Within r²SCAN, KAuSe2 [P4/mbm] is found to have a frequency of the lowest Γ-point optical mode (negative values denote imaginary frequencies) of 20.50 cm-1, a directionally averaged lattice thermal conductivity κ_L at room temperature of 2.718 W/m·K, an in-plane (⊥ c) lattice thermal conductivity at room temperature of 0.628 W/m·K, a κ_L,c(300 K) of 6.899 W/m·K and an isotopically pure lattice thermal conductivity κ_pure at room temperature, averaged over x, y and z of 2.745 W/m·K.

Within SCAN+rVV10, MgLu3O [Pm-3m] ((111) biaxial strain, ε = +3%) is found to have a cell volume per atom of 21 Å³/atom.

Within r²SCAN, B2PSb [R3m] (remark: doubtful: two programs disagree under PBEsol) is found to have an in-plane (⊥ c) lattice thermal conductivity at room temperature of 159.8 W/m·K.

Within HSE06, MnPdNi4 [F-43m] (remark: doubtful) is found to have a formation energy of -0.1 eV per atom.